Simulation summary

At the vdW-DF2 level, BCl3 adsorbed on Ru(0001)-(2×2)-O with 0.25 ML O in hcp hollows (coverage 0.99 per nm², reacted: split into BCl2 (on O and Ru) and Cl (on Ru), 1 B-Cl bond opened) (remark: not checked against measurements; other products may be lower) shows a reactive chemisorption energy, gas-phase reference (negative = exothermic) of -2.14 eV.
According to RPBE-D3//r2SCAN+rVV10, acetylacetone (enol) adsorbed on dried amorphous SiO2, with strained, exposed Si and 1.4 free OH per nm² (coverage 0.69 per nm², reacted: split into C5H7O2 (on Si) and H (on O), 1 O-H bond opened) (remark: the same calculation in r2SCAN+rVV10 missed its lab check; one small patch, and a learned potential made the glass; the surface is metastable, as it has a lower form; other products may be lower) has a reactive chemisorption energy, gas-phase reference (negative = exothermic) of -2.15 eV.
According to rev-vdW-DF2//r2SCAN+rVV10, MoO2Cl2 adsorbed on Si0.5Ge0.5(100) with OH on the Si and H on the Ge of each dimer, on alternate sides of the row (coverage 0.82 per nm², reacted: split into MoOCl2 (on Ge and H) and O (on Ge and Si), 1 Mo-O bond opened) (remark: not checked against measurements; one random arrangement of the alloy; other products may be lower) has a reactive chemisorption energy, gas-phase reference (negative = exothermic) of -0.88 eV.
According to rev-vdW-DF2//r2SCAN+rVV10, CO2 adsorbed on amorphous Al2O3 with 7.2 OH per nm² (coverage 0.90 per nm², reacted: CHO3 (with OH from the surface, on Al)) (remark: not checked against measurements; one small patch, and a learned potential made the glass; the surface is metastable, as it has a lower form; other products may be lower) has a reactive chemisorption energy, gas-phase reference (negative = exothermic) of -0.61 eV.
At the rev-vdW-DF2 level, Sn(NMe2)4 adsorbed on TiN(111), with a full layer of O in the places of the next N, and H on one O in three (coverage 1.08 per nm², reacted: split into SnC6H20N3 (with H2 from the surface, unbound) and C2H7N (with H from the surface, unbound), 1 Sn-N bond opened) (remark: not checked against measurements; an idealized termination; other products may be lower) shows a reactive chemisorption energy, gas-phase reference (negative = exothermic) of -4.64 eV.
According to ωB97M-V//r2SCAN+rVV10, hexafluoroacetylacetone (enol) adsorbed on hydroxylated monoclinic HfO2(-111), with 2.3 terminal OH and 2.3 bridging OH per nm² (coverage 0.76 per nm², reacted: split into C5HO2F6 (on Hf) and H (on O), 1 O-H bond opened) (remark: not checked against measurements; other products may be lower) has a reactive chemisorption energy, gas-phase reference (negative = exothermic) of -2.27 eV.
According to rev-vdW-DF2//r2SCAN+rVV10, atomic F adsorbed on diamond(111), with one H on each top C atom (coverage 1.14 per nm², reacted: HF (with H from the surface, unbound)) (remark: not checked against measurements; other products may be lower) has a reactive chemisorption energy, gas-phase reference (negative = exothermic) of -2.25 eV.
At the vdW-DF2 level, PhSH adsorbed on bare Co(0001) (coverage 1.19 per nm², reacted: split into C6H5S (on Co) and H (on Co), 1 S-H bond opened) (remark: the same calculation in r2SCAN+rVV10 missed its lab check; other products may be lower) shows a reactive chemisorption energy, gas-phase reference (negative = exothermic) of -1.54 eV.